Simulation summary

## otherwise clean (10-10)-oriented GaN surface, reaction GaCl2* → GaCl* + Cl* (decomposition of an adsorbed fragment; the group's Cl moves to a surface N atom that is two bonds from its site, and its Ga atom bonds to a surface Ga atom that is three or more bonds from its site) at two bonded surface atoms (Ga-H and N-GaCl2), 1.32 nm² cell
RPBE//r2SCAN+rVV10 results
remark: not checked against measurements; the surface rearranged as it relaxed
reaction energy: 2.18 eV
reaction energy (to the product, at the best site found): -0.15 eV

## reaction MoBr4* + Si* -> MoBr3* + SiBr* on silicon-terminated Mo3Si(110) precovered with 8.9 Si/nm², 1.35 nm² cell
optB88-vdW//rev-vdW-DF2 results
remark: the same calculation in rev-vdW-DF2 missed its lab check on clean surfaces' barriers; only an estimate, as no saddle converged
energy of the transition state less that on the clean surface, both relative to the gas: 1.61 eV

## adsorbed SiH3CH3 on the Ni-terminated δ-phase Ni2Si(100) slab (lattice parameters b < a < c) with a preadsorbed CH3 coverage of 7.6 nm⁻², 1.05 nm² cell
rev-vdW-DF2 results
net Bader charge on the adsorbate: 0.00 e
work function change on adsorption: -0.01 eV
highest harmonic wavenumber of the adsorbate: 3026 cm-1

## OSG (SiCOH) with one methyl group per three Si atoms (modeled as Si30C10O55H30), reaction Si-CH3 + HBr → Si-Br + CH4 of one molecule with one Si-CH3 bond, at one 1.83 Å bond picked as typical, with the attacked Si bonded to 3 O and 1 C, and the leaving C to 3 H and 1 Si at angles of 110°, 111° and 111° to the bond, at the transition state
r2SCAN+rVV10 results
remark: the glass is a bond-switching model
Bader charge of the attacked Si: 3.16 e
Bader charge of the leaving C: -0.50 e
Bader charge of the molecule's Br: -0.60 e
Bader charge of the transferred H: 0.08 e

## HfZrO4 (hafnium zirconate) (Pc, no. 7), Ti–Sr complex (Ti_Hf–Sr_Hf), polar orthorhombic phase, Hf and Zr in alternate (001) planes, charge -1, spin 1/2, about C1 symmetry, nucleus: Hf with 7 O at 2.03 to 2.27 Å, 2.08 Å from the atom with the most spin
r2SCAN on HSE06 geometries results
remark: this charge is never the stable one
net spin on the atom (in its Voronoi cell): -0.013 electrons

## rutile (titanium(IV) oxide), vacancy–Mg complex (V_O–Mg_Ti), charge +1, spin 1/2, about C1 symmetry, nucleus: Ti with 6 O at 1.87 to 2.10 Å, 4.54 Å from the atom with the most spin, mean of 2 alike
HSE06 results
remark: this charge is never the stable one
isotropic ⁴⁷Ti hyperfine coupling a: -0.18 MHz
axial ⁴⁷Ti hyperfine coupling b (A∥ = a + 2b): -0.23 MHz
quadrupole coupling eQVzz/h of ⁴⁷Ti: -19.6 MHz
field-gradient asymmetry η: 0.71
net spin on the atom (in its Voronoi cell): 0.000 electrons
net p spin on the atom (in its PAW sphere): 0.001 electrons

## an O vacancy with added F near the interface of amorphous Al2O3 on monolayer WSe2, 1.7 Å into the amorphous Al2O3 from interface 1
HISS results
remark: one site in one model; shallow levels aren't counted; includes a wider rearrangement of the stack
stable charge with the Fermi level at the VBM of monolayer WSe2: 1 e
stable charge with the Fermi level at the CBM of monolayer WSe2: -1 e

## wurtzite ZnO(10-10) fluorinated to 11.9 F/nm², surface O atom (bonded to 3 Zn; 2.7 Å below the adsorbate-free surface's top heavy atom) beside intact adsorbed pyridine, coverage 0.75 per nm²
HSE06 ΔSCF on r2SCAN+rVV10 geometries results
remark: its lab check passed, but had no case like this; the surface is metastable, as it has a lower form; a bond of the surface opens
core-level O 1s binding energy (from the vacuum level of the adsorbate-free surface, calibrated to one measured line): 536.56 eV
core-level O 1s binding-energy shift (relative to the substrate's own line): -0.68 eV

## a-In–Ga–Zn–O with cation ratio In:Ga:Zn = 1:3:2, Zn atom (bonded to 4 O at 1.92 to 2.06 Å), defect-free, quenched sample 8
r2SCAN results
remark: such values missed their lab check; a learned potential made the glass
quadrupole coupling C_Q of ⁶⁷Zn: -18.1 MHz
field-gradient asymmetry η: 0.76

## anatase TiO2 with 2 In for Ti and 1 W for Ti in 16 formula units, lowest arrangement found, stress-free, space group C2
r2SCAN+rVV10 results
remark: not checked against measurements
share of O in the valence band edge: 0.96
share of Ti in the conduction band edge: 0.98

## InP (indium monophosphide), substitutional Pt on the In site (Pt_In), charge +1, spin 1, about Cs symmetry, nucleus: In with 4 P at 2.55 to 2.60 Å, 4.15 Å from the atom with the most spin, mean of 2 alike
DD-PBE0 on HSE06 geometries results
remark: the ground state is unsure
net spin on the atom (in its Voronoi cell): 0.021 electrons

## the gas-phase abstraction B(CH3)3 + CH3 → B(CH2)(CH3)2 + CH4
transition-state theory with Eckart tunneling on PW6B95-D3(BJ)//ωB97X-D3(BJ) results
log10 of the rate constant in cm³ molecule⁻¹ s⁻¹ (100 °C, high-pressure limit): -16.4
log10 of the rate constant in cm³ molecule⁻¹ s⁻¹ (200 °C, high-pressure limit): -15.7
log10 of the rate constant in cm³ molecule⁻¹ s⁻¹ (300 °C, high-pressure limit): -15.2
log10 of the rate constant in cm³ molecule⁻¹ s⁻¹ (400 °C, high-pressure limit): -14.8

## gaseous POCl2, name: dichlorooxophosphorus
G0W0@ωB97X-D3(BJ)//ωB97X-D3(BJ) results
remark: not checked against measurements
binding energy of occupied level 1 (counted from the highest, with levels of like energy grouped): 10.3 eV
binding energy of occupied level 2 (counted from the highest, with levels of like energy grouped): 12.2 eV
binding energy of occupied level 3 (counted from the highest, with levels of like energy grouped): 12.4 eV
binding energy of occupied level 4 (counted from the highest, with levels of like energy grouped): 12.8 eV
binding energy of occupied level 5 (counted from the highest, with levels of like energy grouped): 12.9 eV
binding energy of occupied level 6 (counted from the highest, with levels of like energy grouped): 13.1 eV

## gaseous PH2(NHMe), name: (methylamino)phosphine
binary-encounter-Bethe (BEB) theory on G0W0 levels//ωB97X-D3(BJ) results
remark: not checked against measurements
electron energy at the peak of the ionization cross section: 68 eV

## bare In0.5Ga0.5As(110) surface, surface Ga atom (bonded to 3 As, and to O of the adsorbate; 0.4 Å below the adsorbate-free surface's top heavy atom) beside reacted H2O2 (split into OH (on As) and OH (on Ga)), coverage 0.69 per nm²
HSE06 ΔSCF on r2SCAN+rVV10 geometries results
remark: its lab check passed, but had no case like this; the alloy is an ordered stand-in; other products may be lower
core-level Ga 2p3/2 binding-energy shift (relative to the substrate's own line): -0.46 eV

## IrSi (iridium monosilicide) (Pnma, no. 62), substitutional Ti on the Si site (Ti_Si), rich limits set by the pure elements or spontaneous vacancies, ignoring other compounds
r2SCAN results
remark: not checked against measurements
solution energy (Ir-rich, Ti from bulk Ti): -1.08 eV
solution energy (Si-rich, Ti from bulk Ti): 0.38 eV

## RuH(PF3)2/RuAl(110) with mixed Al/Ru termination
r2SCAN+rVV10//rev-vdW-DF2 results
remark: the same calculation in rev-vdW-DF2 missed its lab check; some starts fell apart, so it may be short-lived; the slab's lower magnetic state isn't used
formation energy (against Ru(s), HF(g), PH3(g) and H2(g)): -5.81 eV

## NiSi2 (nickel disilicide) (Fm-3m, no. 225), substitutional Bi on the Si site (Bi_Si), rich limits set by the pure elements or spontaneous vacancies, ignoring other compounds
optB86b-vdW on r2SCAN geometries results
remark: not checked against measurements
solution energy (Ni-rich, Bi from bulk Bi): 2.21 eV
solution energy (Si-rich, Bi from bulk Bi): 2.70 eV

## an N dangling bond (backed by two Ga and one Al) with added F near the interface of Si3N4 on the polar faces of Al0.25Ga0.75N, 1.1 Å into the Al0.25Ga0.75N from interface 2, the N face, (000-1), of Al0.25Ga0.75N against Si3N4
HSE06 results
remark: one site in one model; a metastable level; a lower structure may be missing; a nearby site is lower; a lower state of another sort isn't counted; involves a charge at which the stack's own anions bond to each other; the carrier is trapped on other atoms nearby; this method missed its lab check
transition level above valence band of Al0.25Ga0.75N (+4/+3): 2.61 eV

## gaseous WCl2I4
ωB97X-D3(BJ) results
dipole moment: 1.08 D

## a-In–Ga–Zn–O with cation ratio In:Ga:Zn = 4:1:1, O atom (bonded to 3 In; 3.23 Å from the defect) at an O vacancy (charge 0; the missing O was bonded to 4 In; nearest metals In at 1.8 Å, In at 2.0 Å, In at 2.4 Å, In at 2.7 Å and In at 3.6 Å)
LAK on r2SCAN geometries results
remark: such values missed their lab check; a learned potential made the glass; it may ionize in a larger cell
quadrupole coupling C_Q of ¹⁷O: 4.04 MHz

## polar orthorhombic (Pca21) Hf0.75Zr0.25O2 with Ca on 6.25% of the cation sites and compensating vacancies on 3.12% of the O sites, stress-free, one quasi-random Hf23Zr7Ca2O62 cell
r2SCAN results
remark: not checked against measurements
lattice constant a: 5.265 Å
lattice constant b: 5.044 Å
lattice constant c: 5.108 Å

## amorphous In-Ga oxide (In:Ga = 3:1), O atom (bonded to 3 In and 1 Ga at 1.82 to 2.44 Å), defect-free, quenched sample 8
HSE06 on r2SCAN geometries results
remark: such values missed their lab check; a learned potential made the glass
quadrupole coupling C_Q of ¹⁷O: 3.06 MHz

## NiSi (nickel monosilicide) (Pnma, no. 62), (100) surface plane, MnP-type structure, axes b < a < c, 15.3 Å slab, relaxed in the 1×1 cell, cut between atomic planes 0.73 Å apart, with Si outermost on both sides, for the Ni atom 0.88 Å below the outermost atom
r2SCAN results
remark: may depend on the slab's thickness
outward displacement from the bulk site: -0.02 Å
lateral displacement from the bulk site: 0.05 Å
Bader charge: -0.57 e
shortest Ni-Si distance: 2.277 Å